Simulation summary

We ran LDA (VWN) on hexagonal GaBNAs (space group P$\bar{6}$m2, No. 187) (remark: doubtful: the gap is so narrow that the bands may be inverted) and found that its CBM effective mass is 0.10 m_0.

When tetragonal germanium(IV) selenide (GeSe$_2$) (space group I$\bar{4}$2d, No. 122) (+3% isotropic strain within the (110) plane) is calculated with r²SCAN, the strain energy E$_s$ is 5.887 meV per atom and the ⟨σ$_∥$⟩ (tension positive) is 1.116 GPa.

When rhombohedral CsIBr$_6$ (space group R$\bar{3}$m, No. 166) is calculated with r²SCAN (remark: doubtful), the CBM effective mass is 0.45 m_0.

When tetragonal Hf$_2$Ge (space group I4/mcm, No. 140) ([110] axis strained uniaxially by -1%) is calculated with PET-MAD-S 1.6 (machine-learned potential), the lowest ω$_{opt}$(Γ) (< 0 if imaginary) is 80.80 cm⁻¹.